Simulation summary

HSE06 on r2SCAN geometries gives a Zn atom (bonded to 3 O and 1 H; to 4 O without the defect; 1.66 Å from the defect) at an O vacancy holding one H (charge -1; as H on metal; the missing O was bonded to 1 In and 3 Zn; nearest metals In at 1.6 Å, In at 1.8 Å, Zn at 2.0 Å, Zn at 3.6 Å and In at 3.9 Å) in amorphous InGaZnO4 (cooled at 270 K/ps) (remark: such values missed their lab check; a learned potential made the glass; metals trap two of the electrons, and in HSE06 such forms are almost never as stable as charge +1; includes a lasting rearrangement of the glass) a ⁶⁷Zn quadrupolar coupling constant C_Q of 21.4 MHz.